First-principles data

Within transition-state theory on HSE06-D3(BJ)//r2SCAN+rVV10, the reaction [CH3S]* + MoCl5 → Cl* + [CH3S]MoCl4 at a full inhibitor layer of methanethiol (bound by MeSH + OH* → CH3S* + H2O; 4.5 per nm²) on amorphous Al2O3 with 7.2 OH per nm² (1.11 nm² cell, gas at 10 Pa) (remark: not checked against measurements; from a constrained structure, not a true saddle; one patch of a glass that a learned potential made; the adsorbed product is only the whole precursor, with a bridging ligand; the products lie above the transition state; the slab has a lower form; with estimated vibrations) is found to have a log10 of the net rate per site in s⁻¹ at 250 °C, for this reaction in the absence of competing ones of 4.1, a log10 of the net rate per site in s⁻¹ at 400 °C, for this reaction in the absence of competing ones of 4.1 and a log10 of the net rate per site in s⁻¹ at 550 °C, for this reaction in the absence of competing ones of 4.0.

The reaction OH* + PhSH → SPh* + H2O (PhSH = benzenethiol) on methylated amorphous SiO2 (a model of SiOCH), with 2.8 Si-CH3 and 1.4 OH per nm² (1.45 nm² cell, gas at 10 Pa) was studied in transition-state theory on rev-vdW-DF2//r2SCAN+rVV10 (remark: this method missed its lab check on sticking probabilities; one patch of a glass that a learned potential made; the slab may have a lower form), where its log10 of the net rate per site in s⁻¹ at 150 °C, for this reaction in the absence of competing ones equals -13.2, its log10 of the net rate per site in s⁻¹ at 250 °C, for this reaction in the absence of competing ones equals -10.9, its log10 of the net rate per site in s⁻¹ at 350 °C, for this reaction in the absence of competing ones equals -9.3 and its log10 of the net rate per site in s⁻¹ at 450 °C, for this reaction in the absence of competing ones equals -8.1.

Within transition-state theory on optB88-vdW//r2SCAN+rVV10, the reaction Ru(dmbd)(CO)3 → C9H9O3Ru* + H* (by C-H scission; Ru(dmbd)(CO)3 = tricarbonyl(2,3-dimethylbutadiene)ruthenium) on bare Ru(0001) (1.01 nm² cell, gas at 10 Pa) (remark: r2SCAN+rVV10 missed its lab check on sticking probabilities; other bonds change too; with estimated vibrations) is found to have a log10 of the net rate per site in s⁻¹ at 150 °C, for this reaction in the absence of competing ones of 4.2, a log10 of the net rate per site in s⁻¹ at 250 °C, for this reaction in the absence of competing ones of 4.1, a log10 of the net rate per site in s⁻¹ at 350 °C, for this reaction in the absence of competing ones of 4.1 and a log10 of the net rate per site in s⁻¹ at 450 °C, for this reaction in the absence of competing ones of 4.1.

Within transition-state theory on optB88-vdW//r2SCAN+rVV10, the reaction N-H* + MoCl5 → N-MoCl4* + HCl at a full inhibitor layer of pivalic acid (bound by tBuCOOH + NH2* → C5H9O2* + NH3; 3.4 per nm²) on a-Si3N4 slab terminated by NH2 (4.3 nm⁻²) and NH (4.3 nm⁻²) (1.16 nm² cell, gas at 10 Pa) (remark: not checked against measurements; from a constrained structure, not a true saddle; its edge-sharing tetrahedra may be unusually reactive; one patch of a glass that a learned potential made; the final products' energy is unknown; the slab has a lower form; with estimated vibrations) is found to have a log10 of the net rate per site in s⁻¹ at 250 °C, for this reaction in the absence of competing ones of -51.4, a log10 of the net rate per site in s⁻¹ at 400 °C, for this reaction in the absence of competing ones of -40.4 and a log10 of the net rate per site in s⁻¹ at 550 °C, for this reaction in the absence of competing ones of -33.4.

Within transition-state theory on optB88-vdW//r2SCAN+rVV10, the reaction SiMe3(NMe2) → SiMe3* + NMe2* (SiMe3(NMe2) = (dimethylamino)trimethylsilane) on bare Cu(110) (1.08 nm² cell, gas at 10 Pa) (remark: r2SCAN+rVV10 missed its lab check on sticking probabilities; a lower path may exist; the product can fall back, so it assumes a further step that takes 1 s; with estimated vibrations) is found to have a log10 of the net rate per site in s⁻¹ at 150 °C, for this reaction in the absence of competing ones of -8.1, a log10 of the net rate per site in s⁻¹ at 250 °C, for this reaction in the absence of competing ones of -7.3, a log10 of the net rate per site in s⁻¹ at 350 °C, for this reaction in the absence of competing ones of -8.4 and a log10 of the net rate per site in s⁻¹ at 450 °C, for this reaction in the absence of competing ones of -9.3.

Within transition-state theory on HSE06-D3(BJ)//r2SCAN+rVV10, the reaction GeH4 → GeH3* + H* on amorphous HfO2 surface with an OH density of 6.7 nm⁻² (1.19 nm² cell, gas at 10 Pa) (remark: r2SCAN+rVV10 missed its lab check on sticking probabilities; one patch of a glass that a learned potential made; the product can fall back, so it assumes a further step that takes 1 s; the product is barely a minimum; with estimated vibrations) is found to have a log10 of the net rate per site in s⁻¹ at 150 °C, for this reaction in the absence of competing ones of -23.7, a log10 of the net rate per site in s⁻¹ at 250 °C, for this reaction in the absence of competing ones of -21.8, a log10 of the net rate per site in s⁻¹ at 350 °C, for this reaction in the absence of competing ones of -20.5 and a log10 of the net rate per site in s⁻¹ at 450 °C, for this reaction in the absence of competing ones of -19.5.

Within transition-state theory on ωB97M-V//r2SCAN+rVV10, the reaction C3H9OSi* + H* → C3H10OSi at a full inhibitor layer of (dimethylamino)trimethylsilane (bound by SiMe3(NMe2) + H* → SiC3H9* + C2H7N; 3.4 per nm²) on amorphous InGaZnO4 surface with an OH density of 6.9 nm⁻² (1.16 nm² cell) (remark: r2SCAN+rVV10 missed its lab check on layers' densities and losses; one patch of a glass that a learned potential made; the loss may only thin the layer; the saddle may be that of another motion; the slab has a lower form) is found to have a log10 of the net rate per site in s⁻¹ at 150 °C, for this reaction in the absence of competing ones of -15.5, a log10 of the net rate per site in s⁻¹ at 250 °C, for this reaction in the absence of competing ones of -9.0, a log10 of the net rate per site in s⁻¹ at 350 °C, for this reaction in the absence of competing ones of -4.6 and a log10 of the net rate per site in s⁻¹ at 450 °C, for this reaction in the absence of competing ones of -1.4.

The reaction Si(nPr)(OMe)3 → C6H15O3Si* + H* (by C-H scission; Si(nPr)(OMe)3 = trimethoxy(propyl)silane) on clean TiSi2(001) with the C54 structure (1.57 nm² cell, gas at 10 Pa) was studied in transition-state theory on rev-vdW-DF2//r2SCAN+rVV10 (remark: this method missed its lab check on sticking probabilities; a lower, reacted state exists; assumes that the H is carried off; includes a rearrangement of the surface; the slab has a lower form; with estimated vibrations), where its log10 of the net rate per site in s⁻¹ at 150 °C, for this reaction in the absence of competing ones equals 0.7, its log10 of the net rate per site in s⁻¹ at 250 °C, for this reaction in the absence of competing ones equals 2.8, its log10 of the net rate per site in s⁻¹ at 350 °C, for this reaction in the absence of competing ones equals 3.0 and its log10 of the net rate per site in s⁻¹ at 450 °C, for this reaction in the absence of competing ones equals 1.9.

The reaction Si(nPr)(OMe)3 → Si(nPr)(OMe)2* + OMe* (Si(nPr)(OMe)3 = trimethoxy(propyl)silane) on hydroxylated m-ZrO2(-111) with 4.5 × 10¹⁴ bridging OH/cm² (1.33 nm² cell, gas at 10 Pa) was studied in transition-state theory on HSE06-D3(BJ)//r2SCAN+rVV10 (remark: r2SCAN+rVV10 missed its lab check on sticking probabilities; includes a rearrangement of the surface; the product can fall back, so it assumes a further step that takes 1 s; with estimated vibrations), where its log10 of the net rate per site in s⁻¹ at 150 °C, for this reaction in the absence of competing ones equals -4.3, its log10 of the net rate per site in s⁻¹ at 250 °C, for this reaction in the absence of competing ones equals -3.5, its log10 of the net rate per site in s⁻¹ at 350 °C, for this reaction in the absence of competing ones equals -3.3 and its log10 of the net rate per site in s⁻¹ at 450 °C, for this reaction in the absence of competing ones equals -5.3.

Within transition-state theory on ωB97M-V//r2SCAN+rVV10, the reaction O-H* + HfCp2Cl2 → O-Hf(C5H5)Cl2* + CpH (with further changes of bonds; HfCp2Cl2 = dichlorobis(cyclopentadienyl)hafnium) on amorphous TiO2 surface with an OH density of 4.1 nm⁻² (1.46 nm² cell, gas at 10 Pa) (remark: r2SCAN+rVV10 missed its lab check on sticking probabilities; one patch of a glass that a learned potential made; other bonds change too; with estimated vibrations) is found to have a log10 of the net rate per site in s⁻¹ at 150 °C, for this reaction in the absence of competing ones of 1.3, a log10 of the net rate per site in s⁻¹ at 250 °C, for this reaction in the absence of competing ones of 2.0, a log10 of the net rate per site in s⁻¹ at 350 °C, for this reaction in the absence of competing ones of 1.3 and a log10 of the net rate per site in s⁻¹ at 450 °C, for this reaction in the absence of competing ones of 0.8.

The reaction [C2H5S]* + Mo(CO)6 → [C2H5S]Mo(CO)5* + CO at a full inhibitor layer of ethanethiol (bound by EtSH → C2H5S* + ½ H2; 6.1 per nm²), less one molecule per cell, on clean tungsten (110) surface (1.48 nm² cell, gas at 10 Pa) was studied in transition-state theory on r2SCAN+rVV10 (remark: not checked against measurements; an unconfirmed saddle; other bonds change too; with estimated vibrations), where its log10 of the net rate per site in s⁻¹ at 150 °C, for this reaction in the absence of competing ones equals -3.4, its log10 of the net rate per site in s⁻¹ at 250 °C, for this reaction in the absence of competing ones equals -3.2 and its log10 of the net rate per site in s⁻¹ at 350 °C, for this reaction in the absence of competing ones equals -3.1.

The reaction Mo(NMe2)4 → C8H23MoN4* + H* (by C-H scission; Mo(NMe2)4 = tetrakis(dimethylamido)molybdenum) on clean platinum (111) surface (1.07 nm² cell, gas at 10 Pa) was studied in transition-state theory on r2SCAN+rVV10 (remark: this method missed its lab check on sticking probabilities; assumes that the H is carried off; its electronic state is in doubt; with estimated vibrations), where its log10 of the net rate per site in s⁻¹ at 150 °C, for this reaction in the absence of competing ones equals 4.2, its log10 of the net rate per site in s⁻¹ at 250 °C, for this reaction in the absence of competing ones equals 4.1, its log10 of the net rate per site in s⁻¹ at 350 °C, for this reaction in the absence of competing ones equals 4.1 and its log10 of the net rate per site in s⁻¹ at 450 °C, for this reaction in the absence of competing ones equals 4.1.

The reaction MoCl5 → MoCl4* + Cl* at a full inhibitor layer of pivalic acid (bound by tBuCOOH → C5H9O* + O* + ½ H2; 2.6 per nm²) on clean molybdenum (110) surface (1.54 nm² cell, gas at 10 Pa) was studied in transition-state theory on rev-vdW-DF2//r2SCAN+rVV10 (remark: not checked against measurements; from a constrained structure, not a true saddle; other bonds change too; the adsorbed precursor is ionized, so this holds only at about one per cell; the inhibitors move aside, over an unknown barrier; the product can fall back, so it assumes a further step that takes 1 s; the top may be a constrained point on the way into the layer; with estimated vibrations), where its log10 of the net rate per site in s⁻¹ at 250 °C, for this reaction in the absence of competing ones equals 0.2, its log10 of the net rate per site in s⁻¹ at 400 °C, for this reaction in the absence of competing ones equals -3.0 and its log10 of the net rate per site in s⁻¹ at 550 °C, for this reaction in the absence of competing ones equals -5.0.

The reaction Ru(CO)3(tmm·H)* + H2 → RuH(CO)3(tmm·H)* + H* (with that H on an atom that held the fragment, and then RuC7H8O3 leaves to the gas) on a-Ta2O5 with chemisorbed Ru(CO)3(tmm·H) (OH: 4.7 nm⁻², bound through O, formed from Ru(tmm)(CO)3 + O-H*) (1.27 nm² cell, gas at 10 Pa) was studied in transition-state theory on r2SCAN+rVV10 (remark: not checked against measurements; an upper limit; one patch of a glass that a learned potential made; the slab has a lower form), where its log10 of the net rate per site in s⁻¹ at 150 °C, for this reaction in the absence of competing ones equals -6.8, its log10 of the net rate per site in s⁻¹ at 250 °C, for this reaction in the absence of competing ones equals -4.8, its log10 of the net rate per site in s⁻¹ at 350 °C, for this reaction in the absence of competing ones equals -3.4 and its log10 of the net rate per site in s⁻¹ at 450 °C, for this reaction in the absence of competing ones equals -2.4.

The reaction Hf(NMe2)4 → C8H23HfN4* + H* (by C-H scission; Hf(NMe2)4 = tetrakis(dimethylamido)hafnium) at a full inhibitor layer of ethanol (bound by EtOH → C2H5O* + ½ H2; 5.4 per nm²) on clean cobalt (0001) surface (1.47 nm² cell, gas at 10 Pa) was studied in transition-state theory on optB88-vdW//r2SCAN+rVV10 (remark: not checked against measurements; an unconfirmed saddle; assumes that the H is carried off; the inhibitors move aside, over an unknown barrier; with estimated vibrations), where its log10 of the net rate per site in s⁻¹ at 150 °C, for this reaction in the absence of competing ones equals -17.8, its log10 of the net rate per site in s⁻¹ at 250 °C, for this reaction in the absence of competing ones equals -15.4 and its log10 of the net rate per site in s⁻¹ at 350 °C, for this reaction in the absence of competing ones equals -13.8.

Within transition-state theory on r2SCAN+rVV10, the reaction [C4H9S]* + Mo(MeCp)(CO)2(NO) → [C4H9S]Mo(MeCp)(CO)(NO)* + CO (Mo(MeCp)(CO)2(NO) = dicarbonyl(methylcyclopentadienyl)(nitrosyl)molybdenum) at a full inhibitor layer of butanethiol (bound by BuSH → C4H9S* + ½ H2; 5.6 per nm²), less one molecule per cell, on bare TiN(100) (1.78 nm² cell, gas at 10 Pa) (remark: not checked against measurements; an unconfirmed saddle; other bonds change too; the reference layer relaxed to a lower form; with estimated vibrations) is found to have a log10 of the net rate per site in s⁻¹ at 150 °C, for this reaction in the absence of competing ones of -24.2, a log10 of the net rate per site in s⁻¹ at 250 °C, for this reaction in the absence of competing ones of -20.2 and a log10 of the net rate per site in s⁻¹ at 350 °C, for this reaction in the absence of competing ones of -17.5.